Computed values

Within SCAN, HfNbAlC (#186) is found to have a DOS near E<sub>F</sub> (about ±0.4 eV) of 0.299 states/eV per atom.
Zr<sub>3</sub>NbTi<sub>4</sub>Si<sub>8</sub> (#25) (-0.8% biaxial strain parallel to (001)) was studied in GGA-PBEsol, where its DOS near E<sub>F</sub> (about ±0.4 eV) equals 0.581 states/eV per atom.
Within r2SCAN+D3(BJ), C<sub>5</sub>Si<sub>7</sub> (#156) (under 4.5 GPa) (remark: doubtful: the k-mesh, or the interpolation on it, may be too coarse) is found to have a DOS near E<sub>F</sub> (about ±0.4 eV) of 0.191 states/eV per atom.
Ti<sub>5</sub>NbN<sub>6</sub> (#12) (+3% biaxial strain parallel to (001)) was studied in GGA-PBEsol, where its DOS near E<sub>F</sub> (about ±0.4 eV) equals 0.439 states/eV per atom, its strain energy per atom equals 31.57 meV atom⁻¹ and its average in-plane stress (tensile positive) equals 16.78 GPa.
CuCoS<sub>2</sub> (#187) was studied in PBE+D3(BJ), where its DOS near E<sub>F</sub> (about ±0.4 eV) equals 0.704 states/eV per atom, its DOS spin polarization near E<sub>F</sub> equals -36.44 % and its maximum local spin moment equals 1.477 μ_B.
Within vdW-DF-C09, Fe<sub>2</sub>PtNi<sub>5</sub> (#25) is found to have a DOS near E<sub>F</sub> (about ±0.4 eV) of 0.893 states/eV per atom, a DOS spin polarization near E<sub>F</sub> of -54.16 % and a maximum local spin moment of 2.868 μ_B.
TiPt<sub>4</sub>Te<sub>6</sub>Se<sub>4</sub> (#156) (-1.2% biaxial strain parallel to (0001)) was studied in rev-vdW-DF2, where its DOS near E<sub>F</sub> (about ±0.4 eV) equals 0.393 states/eV per atom, its strain energy per atom equals 2.848 meV atom⁻¹ and its average in-plane stress (tensile positive) equals -1.673 GPa.
CoGe<sub>2</sub> (#64) (+0.5% biaxial strain parallel to (001)) was studied in GGA-PBEsol, where its DOS near E<sub>F</sub> (about ±0.4 eV) equals 0.414 states/eV per atom, its strain energy per atom equals 0.610 meV atom⁻¹ and its average in-plane stress (tensile positive) equals 1.426 GPa.
Within LDA, Ta<sub>2</sub>VC<sub>3</sub> (#15) is found to have a DOS near E<sub>F</sub> (about ±0.4 eV) of 0.439 states/eV per atom.
HfZr<sub>5</sub>N<sub>6</sub> (#12) (ε<sub>biax</sub> = +1.5% in the (010) plane, all other strains zero) was studied in r²SCAN, where its DOS near E<sub>F</sub> (about ±0.4 eV) equals 0.315 states/eV per atom, its strain energy per atom equals 9.845 meV atom⁻¹ and its average in-plane stress (tensile positive) equals 8.791 GPa.
Within optB88-vdW, Mo<sub>2</sub>Ti<sub>2</sub>S<sub>7</sub>Se (#156) is found to have a DOS near E<sub>F</sub> (about ±0.4 eV) of 0.260 states/eV per atom.
Sb<sub>2</sub>S (#64) (under 6 GPa) was studied in LAK, where its DOS near E<sub>F</sub> (about ±0.4 eV) equals 0.423 states/eV per atom.